HSE06 gives interstitial H near the interface of amorphous Al2O3 on amorphous In3GaZn2O8 (0.5 Å into the amorphous Al2O3 from interface 2, bonded to 1 O at charge +1, bonded to 1 In + 1 Zn at charge -1) (remark: one site in one model; this method missed its lab check) a one third of the trace of the 1H hyperfine tensor A, atom with the most spin, charge state 0 of 875.5 MHz.